DFT results

Calculations on AuMgTiZn [#216] with r²SCAN yield a shear modulus of 43.8 GPa, a Young's modulus of 116 GPa, a Poisson ratio of 0.33, a density of 8.43 g/cm³, a hydrostatic bulk modulus of 112 GPa and a universal anisotropy index of 3.0.
With r²SCAN + spin-orbit coupling, we obtain for Br7InNa2Pb2 [#44] a valence spin splitting of 11 meV, a valence spin splitting coefficient α of 0.38 eV Å and a conduction spin splitting of 24 meV.